Computed values

When triclinic Bi3TaO7 (space group P-1) is calculated with r²SCAN, the electrons per atom (filled shells, Bi 6s) is 1.7, the band centre from the valence band top (filled shells, Bi 6s) is -8.22 eV, the electrons per atom (filled shells, Bi 6p) is 1.3, the band centre from the valence band top (filled shells, Bi 6p) is -3.80 eV, the electrons per atom (filled shells, Ta 5d) is 2.3 and the band centre from the valence band top (filled shells, Ta 5d) is -4.02 eV.
When YO (space group R-3m) is calculated with r²SCAN, the calculated band gap is 0.0 eV.
When rhombohedral MgZrO3 (space group R3c) is calculated with r²SCAN, the bulk over shear modulus is 1.81, the longitudinal sound speed is 7.70 km/s, the transverse sound speed is 4.34 km/s, the mean sound speed is 4.83 km/s, the Debye temperature is 637 K and the minimum lattice thermal conductivity is 1.8 W/(m K).
When tetragonal AgAlI4 (space group I-4) is calculated with HSE06, the calculated band gap is 4.1 eV.